First-principles data

adsorbate-free Cu(111), surface Cu atom (bonded to 9 Cu, and to In of the adsorbate; level with the adsorbate-free surface's top heavy atom; one of 3 alike) beside reacted InMe3 (split into CH3In (on Cu) and 2 × CH3 (on Cu)), surface concentration Γ = 1.14 nm⁻² by RPBE ΔSCF on r2SCAN+rVV10 geometries (remark: its lab check passed, but had no case like this; other products may be lower) -> binding energy of the Cu 2p3/2 photoemission line (zero at the Fermi level, calibrated using one measured line) 932.90 eV, Cu 2p3/2 chemical shift referenced to the substrate's own Cu 2p3/2 line 0.09 eV